DFT results

formula	symmetry	case	theory	remark	result
tetragonal Pt2Pd3	No. 139	under biaxial strain of +1.5% in the (110) plane, other dimensions fixed	r²SCAN	-	mean nearest-neighbour distance 2.789 Å; shortest Pd nearest-neighbour distance 2.788 Å; largest Pd–ligand distance in the first coordination shell 2.814 Å
monoclinic Al4Se3S2	No. 12	with the lattice vectors of In4Se3S2	r²SCAN	-	mean nearest-neighbour distance 2.487 Å; average Al-site bond length (6 nearest neighbors) 2.809 Å
orthorhombic GaAl2As2Sb	No. 44	under biaxial strain of +3.6% in the (010) plane, other dimensions fixed	r²SCAN	-	mean nearest-neighbour distance 2.536 Å; shortest Al nearest-neighbour distance 2.506 Å; largest Al–ligand distance in the first coordination shell 2.708 Å
hexagonal Zr2N2Se	No. 194	under biaxial strain of +1% in the (0001) plane, other dimensions fixed	HSE	-	mean nearest-neighbour distance 2.307 Å; shortest Zr nearest-neighbour distance 2.152 Å; largest Zr–ligand distance in the first coordination shell 2.162 Å
hexagonal Ti4InO2S	No. 187	with the lattice vectors of Ti4InN2S	r²SCAN	-	mean nearest-neighbour distance 2.261 Å; average O-site bond length (6 nearest neighbors) 2.116 Å
Ta2Nb3HfC6	P3m1	on the lattice of Ta2Nb3VC6	r²SCAN	-	mean nearest-neighbour distance 2.206 Å; average Hf-site bond length (6 nearest neighbors) 2.250 Å
Y6P3TeSe2	C2/m	on the lattice of Sc6P3TeSe2	r²SCAN	-	mean nearest-neighbour distance 2.668 Å; average Y-site bond length (6 nearest neighbors) 2.736 Å
NiSi	Pmmn	+1.12% shear strain between [001] and [010]	r²SCAN	-	mean nearest-neighbour distance 2.330 Å; shortest Ni nearest-neighbour distance 2.330 Å; largest Ni–ligand distance in the first coordination shell 2.661 Å
rhombohedral Ba2NiGe	No. 160	with the lattice vectors of Ba2PdGe	r²SCAN	-	mean nearest-neighbour distance 2.964 Å; average Ni-site bond length (3 nearest neighbors) 2.617 Å
orthorhombic Ga3PAs2	No. 44	with the lattice vectors of In3PAs2	r²SCAN	-	mean nearest-neighbour distance 2.580 Å; average Ga-site bond length (4 nearest neighbors) 2.616 Å
hexagonal Ba2Zn2SiPb	No. 187	+2.25% [1-100]/[11-20] shear strain	r²SCAN	-	mean nearest-neighbour distance 2.917 Å; shortest Si nearest-neighbour distance 2.596 Å; largest Si–ligand distance in the first coordination shell 2.688 Å
cubic SrSiF6	No. 225	with the lattice vectors of SrTiF6	r²SCAN	-	mean nearest-neighbour distance 1.821 Å; average Si-site bond length (6 nearest neighbors) 1.714 Å
Ca2AlF8	C2/m	+3% shear strain between [100] and [010]	r²SCAN	-	mean nearest-neighbour distance 1.979 Å; shortest F nearest-neighbour distance 1.779 Å; largest F–ligand distance in the first coordination shell 2.372 Å
orthorhombic InAuSb2	No. 25	with the lattice vectors of InGaSb2	GGA-PBEsol	-	mean nearest-neighbour distance 2.897 Å; average Au-site bond length (6 nearest neighbors) 2.941 Å
tetragonal ordered Mg0.5Zn0.5O	No. 141	with the lattice vectors of MgNiO2	r²SCAN	-	mean nearest-neighbour distance 2.069 Å; average Zn-site bond length (6 nearest neighbors) 2.106 Å
cubic ScTi3N4	No. 221	with the lattice vectors of ScHf3N4	GGA-PBEsol	-	mean nearest-neighbour distance 2.244 Å; average Ti-site bond length (6 nearest neighbors) 2.244 Å
trigonal RbCaSbI6	No. 149	under biaxial strain of +1.5% in the (0001) plane, other dimensions fixed	HSE	-	mean nearest-neighbour distance 3.138 Å; shortest Rb nearest-neighbour distance 3.797 Å; largest Rb–ligand distance in the first coordination shell 3.797 Å
rhombohedral Si2Al3	No. 166	with the lattice vectors of Ga2Al3	r²SCAN	-	mean nearest-neighbour distance 2.783 Å; average Si-site bond length (12 nearest neighbors) 2.845 Å
SrCaAuAl	Amm2	on the lattice of SrCaAuZn	r²SCAN	-	mean nearest-neighbour distance 2.896 Å; average Al-site bond length (2 nearest neighbors) 2.586 Å
orthorhombic ordered Mg1.5Zn0.5Cu	No. 65	with the lattice vectors of Mg3Au2Zn	r²SCAN	-	mean nearest-neighbour distance 2.801 Å; average Cu-site bond length (14 nearest neighbors) 3.011 Å
tetragonal Fe3SnAl2	No. 123	with the lattice vectors of Fe3GaAl2	GGA-PBEsol	-	mean nearest-neighbour distance 2.447 Å; average Sn-site bond length (8 nearest neighbors) 2.543 Å
tetragonal LaAuInGe2	No. 119	with the lattice vectors of LaAuAgGe2	r²SCAN	-	mean nearest-neighbour distance 2.683 Å; average In-site bond length (4 nearest neighbors) 2.666 Å
tetragonal MgIr2Ga	No. 123	under biaxial strain of +1.5% in the (100) plane, other dimensions fixed	r²SCAN	-	mean nearest-neighbour distance 2.646 Å; shortest Mg nearest-neighbour distance 2.646 Å; largest Mg–ligand distance in the first coordination shell 2.672 Å
orthorhombic FeB	No. 63	under biaxial strain of +2.4% in the (001) plane, other dimensions fixed	r²SCAN	-	mean nearest-neighbour distance 1.978 Å; shortest Fe nearest-neighbour distance 2.176 Å; largest Fe–ligand distance in the first coordination shell 2.251 Å
Ga3Al2BAs6	P3m1	+1.6% biaxial strain in the (0001) plane, other dimensions held	HSE	-	mean nearest-neighbour distance 2.381 Å; shortest As nearest-neighbour distance 2.066 Å; largest As–ligand distance in the first coordination shell 2.479 Å
tetragonal Rb2AsCl5	No. 107	with the lattice vectors of Rb2AsBr5	r²SCAN	-	mean nearest-neighbour distance 2.722 Å; average distance from the Cl site to its first coordination shell 2.453 Å
monoclinic AlGaS2Te	No. 9	-	r²SCAN	doubtful: two programs disagree under PBEsol	mean nearest-neighbour distance 2.341 Å
CaCd2As2	I4/mmm	on the lattice of CaAg2As2	r²SCAN	-	mean nearest-neighbour distance 2.755 Å; average Cd-site bond length (8 nearest neighbors) 2.843 Å
rhombohedral RbAg2RhF6	No. 148	under biaxial strain of +1.6% in the (11-20) plane, other dimensions fixed	r²SCAN	-	mean nearest-neighbour distance 2.146 Å; shortest Ag nearest-neighbour distance 2.357 Å; largest Ag–ligand distance in the first coordination shell 2.369 Å
rhombohedral FePtF6	No. 148	-	r²SCAN	doubtful: two programs disagree under PBEsol	mean nearest-neighbour distance 1.962 Å; cell parameter a 5.046 Å; average Fe-site bond length (6 nearest neighbors) 1.954 Å
orthorhombic ordered CsCl0.2I0.8	No. 71	with the lattice vectors of Rb5ClI4	r²SCAN	-	mean nearest-neighbour distance 3.574 Å; average Cs-site bond length (6 nearest neighbors) 3.636 Å
CsLaTl2I6	R3	on the lattice of RbLaTl2I6	HSE	-	mean nearest-neighbour distance 3.296 Å; average Cs-site bond length (6 nearest neighbors) 3.854 Å